Computed values

[r2SCAN meta-GGA] SrCaCuGe2Si (Fmmm): CIE L* = 73, CIELAB a* = -1, b* = -2, C* = 3
[r2SCAN meta-GGA] ScZrCuGa (F-43m): CIE L* = 74, CIELAB a* = 3, b* = 2, C* = 3
[r2SCAN meta-GGA] La2Pd4Al3Sn (P-4m2): CIE L* = 82, CIELAB a* = -1, b* = 14, C* = 14
[r2SCAN meta-GGA] ZrTiCu (P4/mmm): CIE L* = 83, CIELAB a* = -2, b* = 1, C* = 2